{"formula": "CaLa2Zn", "sg": "P4mm, #99", "case": "neutral missing lanthanum atom (13-fold site), 32-atom supercell", "xc": "DFT (r2SCAN)", "avg. 1NN radial relaxation around the defect (+ outward, − inward) [Å]": -0.129, "maximum host-atom displacement [Å]": 2.491}
{"formula": "Y4S3O4", "sg": "Amm2, #38", "case": "neutral missing yttrium atom (site 2 of 3), 33-atom supercell", "xc": "DFT (r2SCAN)", "avg. 1NN radial relaxation around the defect (+ outward, − inward) [Å]": 0.240, "maximum host-atom displacement [Å]": 1.082}
{"formula": "In6P5As", "sg": "C2, #5", "case": "neutral missing indium atom (site 2 of 3), 36-atom supercell", "xc": "DFT (r2SCAN)", "avg. 1NN radial relaxation around the defect (+ outward, − inward) [Å]": -0.267, "maximum host-atom displacement [Å]": 0.432}
{"formula": "TiTa2Nb3Ru6", "sg": "I4mm, #107", "case": "neutral titanium antisite on the niobium site (next to 1 Nb, 8 Ru, 1 Ta and 4 Ti), 24-atom supercell", "xc": "DFT (r2SCAN)", "avg. 1NN radial relaxation around the defect (+ outward, − inward) [Å]": -0.011, "maximum host-atom displacement [Å]": 0.023}
{"formula": "GdAl2Si2", "sg": "P-3m1", "case": "neutral Si-on-Al antisite, 30-atom cell", "xc": "DFT (PBEsol)", "avg. 1NN radial relaxation around the defect (+ outward, − inward) [Å]": -0.073, "maximum host-atom displacement [Å]": 0.150}
{"formula": "TaSi2", "sg": "P3212", "case": "neutral Ta vacancy, 27-atom cell", "xc": "DFT (r2SCAN)", "avg. 1NN radial relaxation around the defect (+ outward, − inward) [Å]": -0.076, "maximum host-atom displacement [Å]": 0.172}
{"formula": "GaAl7N8", "sg": "Fmm2, #42", "case": "neutral missing nitrogen atom (site 2 of 5), 64-atom supercell", "xc": "hybrid DFT (HSE06)", "avg. 1NN radial relaxation around the defect (+ outward, − inward) [Å]": -0.018, "maximum host-atom displacement [Å]": 0.181}
{"formula": "RbLiSe", "sg": "P4/nmm, #129", "case": "neutral missing lithium atom, 24-atom supercell", "xc": "DFT (PBEsol)", "avg. 1NN radial relaxation around the defect (+ outward, − inward) [Å]": 0.104, "maximum host-atom displacement [Å]": 0.175}
{"formula": "Ba3ZrCr2O9", "sg": "P-3m1, #164", "case": "neutral missing barium atom (site 1 of 2), 30-atom supercell", "xc": "DFT (r2SCAN)", "avg. 1NN radial relaxation around the defect (+ outward, − inward) [Å]": 0.009, "maximum host-atom displacement [Å]": 0.191}
{"formula": "Sn2Si5C2Ge5", "sg": "P1, #1", "case": "neutral missing carbon atom (next to 3 Si and 1 Sn), 28-atom supercell", "xc": "DFT (r2SCAN)", "avg. 1NN radial relaxation around the defect (+ outward, − inward) [Å]": -0.124, "maximum host-atom displacement [Å]": 1.718}
{"formula": "HfZr2TiO8", "sg": "C2/m, #12", "case": "neutral missing zirconium atom, 36-atom supercell", "xc": "hybrid DFT (HSE06)", "avg. 1NN radial relaxation around the defect (+ outward, − inward) [Å]": 0.229, "maximum host-atom displacement [Å]": 0.586}
{"formula": "Hg7ZnTe8", "sg": "Amm2, #38", "case": "neutral missing mercury atom (site 4 of 4), 32-atom supercell", "xc": "DFT (r2SCAN)", "avg. 1NN radial relaxation around the defect (+ outward, − inward) [Å]": -0.287, "maximum host-atom displacement [Å]": 0.290}